First-principles data

* Hf$_{0.5}$Zr$_{0.5}$O$_2$ with the monoclinic P21/c structure, La acceptors on 6.25% of the cation sublattice, O-site vacancies (1.56%) providing charge compensation, clamped to the polar phase's (001) plane at -3% biaxial strain, in its own lowest orientation, one quasi-random Hf15Zr15La2O63 cell: GGA-PBEsol (remark: not checked against measurements) total energy difference with respect to the Pca2_1 ferroelectric film -15.4 meV per formula unit